First-principles data

r2SCAN+rVV10 predicts that tetragonal Sn2Au2Ba [P4/nmm, #129] has a crystal density of 9.89 g cm⁻³, an energy above the convex hull of competing phases of -41 meV/atom, a cohesive energy (E_coh) of 4.01 eV/atom and a total density of states (TDOS) at EF of 0.41 per eV per atom.
In experiments on CdNaSbS3 (monoclinic), the density is 4.23 g/cm³ (X-ray density from unit cell). r2SCAN+rVV10 predicts that monoclinic CdNaSbS3 [C2/c, #15] has a crystal density of 4.30 g cm⁻³, an energy above the convex hull of competing phases of 1 meV/atom and a cohesive energy (E_coh) of 3.22 eV/atom.